compound & symmetry & system & lab value & functional & result \\
\hline
trigonal ZnCdMgTe$_3$ & P3m1 & - & - & LDA & average electron effective mass 0.09 m₀ \\
orthorhombic NiCo$_4$Mn$_3$ & Amm2 & - & - & rSCAN & density of states N(E) averaged over approximately E$_F$ ± 0.2 eV 1.587 states/eV per atom \\
monoclinic TiZr$_2$HfO$_8$ & Pm & - & - & PBE & calculated band gap 3.00 eV \\
Na3Cr3GeO8 & P2/m & - & - & PBEsol & volume per atom 10.7 Å3/atom \\
rhombohedral Ge$_2$ZrSnO$_6$ & R3m & - & - & PBEsol & volume per atom 13.9 Å3/atom \\
PtPd2 & I4/mmm & +1% uniaxial strain along [100] & - & PBE & volume per atom 15.4 Å3/atom \\
rammelsbergite (nickel diarsenide) & - & biaxial ε$_∥$ = +0.8%, (001) plane & unstrained NiAs2 (β, rammelsbergite, marcasite type, Pnnm): band gap 0.05 eV (ceramic, thermal gap, approximate, from data at 400-500 K, resistivity vs temperature) & r2SCAN+rVV10 & calculated band gap 0.00 eV \\
trigonal Cd$_3$SeTe$_2$ & P3m1 & - & - & PBEsol & volume per atom 32.2 Å3/atom \\